[PW91] As2 Ga3 In4 P5 (R3m, #160): average volume per atom = 25.3 Å3/atom